Simulation summary

According to DFT (r2SCAN), LiCdPO4 (Pna2_1) has an energy of formation of -2.25 eV/atom.

At the DFT (r2SCAN) level, Cr3MnGa2 (P4mm) (no spin) shows a bulk modulus of 215 GPa.

According to r²SCAN+rVV10, SrPtAs (P6_3/mmc) has a net moment of 0.00 μB/atom.

According to linear response in r²SCAN, Mo2B3 (P6_3/mmc) has an electron-phonon coupling λ of 0.74.

According to Boltzmann equation in r²SCAN, ordered Cd0.8Zn0.2Se (R3m) has a share of the lattice thermal conductivity that is tunnelling between modes at 300 K by the Boltzmann equation in r2SCAN of 2.77 %, a ratio of the best direction's lattice thermal conductivity to the worst's at 300 K by the Boltzmann equation in r2SCAN of 1.00, a lattice thermal conductivity in its worst direction at 300 K by the Boltzmann equation in r2SCAN of 4.51 W/(m K), a mean width of the phonons, as a share of their frequency, at 300 K by the Boltzmann equation in r2SCAN of 2.54 % and a mean lattice thermal conductivity in r2SCAN at 300 K of 4.51 W/(m K).

According to AMSET without the carriers' screening of phonons (r²SCAN's bands fitted to HSE06's, with spin-orbit coupling), K2Ni3Se4 (Fddd) has a mobility of holes at 600 K by AMSET of 9 cm²/(V s), a peak power factor with holes at 600 K by AMSET of 13.2 μW/(cm K²), a Seebeck coefficient with 10¹⁹ holes per cm³ at 600 K by AMSET of 483 μV/K, a peak figure of merit with holes at 600 K for an assumed lattice of 0.59, a mobility of holes at 600 K by AMSET along the second-best axis of 13 cm²/(V s) and a rate at which polar phonons scatter holes in the pure crystal at 600 K of 202.7 per ps.

At the DD-r²SCANH level, BaTm2O4 (Cmcm) (remark: 4f levels left out) shows a calculated band gap of 5.52 eV.

According to Boltzmann equation in r²SCAN+U, Zn2VO4 (Imma) (remark: without scattering by spins) has a ratio of the best direction's lattice thermal conductivity to the worst's at 300 K by the Boltzmann equation in r2SCAN+U of 1.51, a lattice thermal conductivity in its worst direction at 300 K by the Boltzmann equation in r2SCAN+U of 5.75 W/(m K), a mean lattice thermal conductivity at 300 K by the Boltzmann equation in r2SCAN+U of 6.83 W/(m K) and a mean lattice thermal conductivity in r2SCAN+U at 300 K in grains of 50 nm of 3.8 W/(m K).

At the Boltzmann equation in the hybrid HSE06 level, Ti2O(PO4)2 (C2/m) shows a share of the lattice thermal conductivity that is tunnelling between modes at 300 K by the Boltzmann equation in HSE06 of 12.57 %, a ratio of the best direction's lattice thermal conductivity to the worst's at 300 K by the Boltzmann equation in HSE06 of 2.66, a lattice thermal conductivity in its worst direction at 300 K by the Boltzmann equation in HSE06 of 2.91 W/(m K), a mean width of the phonons, as a share of their frequency, at 300 K by the Boltzmann equation in HSE06 of 2.00 % and a mean lattice thermal conductivity in HSE06 at 300 K of 4.81 W/(m K).

At the r²SCAN+rVV10, for the best-conducting or the mean polarisation level, Ti5O2 (C2/c) (remark: above a zero of ε1 at 0.62 eV that is too damped to count) shows an energy of the lowest plasmon for the best-conducting or the mean polarisation of 15.35 eV.

According to Boltzmann equation in the hybrid HSE06, MgNiMn3O8 (Pmn2_1) (temperature: 300) has a mean width of the phonons, as a share of their frequency, in HSE06 at 300 K of 0.9 % and a share of the lattice thermal conductivity that is tunnelling between modes at 300 K by the Boltzmann equation in HSE06 of 2.34 %.

According to r²SCAN, with independent particles, ZrBi (Cmcm) (gap: HSE06, wavelength: 365, period: 100, width: 30, height: 150) has a film's refractive index n at 365 nm of 3.19 and a film's extinction coefficient k at 365 nm of 2.60.

According to DFT (r2SCAN), TiZnGa2 (P4/mmm) has a net moment of 0.00 μB/atom.

At the DD-r²SCANH with spin-orbit coupling level, Zn2Te3O8 (C2/c) shows an excess of the least direct gap over the band gap by DD-r2SCANH of 0.00 eV.

At the DFT (r2SCAN) level, the (010) surface plane of AgZnGaS3 (Cm) shows an ionization energy of 6.12 eV.

At the r²SCAN+rVV10 level, the (11-26) surface plane of As3Se2 (R-3m) (remark: perhaps lowered by a distortion) shows a surface energy of 0.26 J/m2.

According to phonons at Γ and the response to a field (r²SCAN), Ge3P4 (I-42m) (temperature: 600, bands: hse06, carriers: electrons, doping: 19) has a static permittivity, as AMSET was given it of 15.0 and a polar phonon's effective energy of 42 meV.

According to Ziman's formula (on r²SCAN's electron-phonon coupling, with PBEsol's spin-orbit correction), Hf2Zr2C3 (C2/m) has a rise of the phonon-limited resistivity with temperature at 300 K in r2SCAN, with any correction for spin-orbit coupling of 0.462 % per K.

According to a fit to the RPA's screening (on r²SCAN's bands), CsHg2I5 (P21/m) has an inverse range of the screening of 1.13 Å⁻¹.

At the DFT (r2SCAN) level, CsPtTl4 (Pmma) shows a bulk modulus of 22 GPa.

At the r²SCAN+U level, CaLaMnNbO6 (Pc) shows an energy of formation of -3.19 eV/atom.

At the an optimally tuned hybrid (PBE-based, with a spin-orbit correction) level, RbCuPdSe5 (P2_1/m) shows a calculated excess of the least direct gap over the band gap, by the optimally tuned hybrid of 0.06 eV.

At the HSEsol level, Zn3PBr3 (Pm) shows a calculated band gap of 2.61 eV.

According to Ziman's formula (on r²SCAN's electron-phonon coupling, with PBEsol's spin-orbit correction), NiIrP (Pnma) (spin-orbit: if heavy) has a rise of the phonon-limited resistivity with temperature at 300 K in r2SCAN, with any correction for spin-orbit coupling of 0.364 % per K.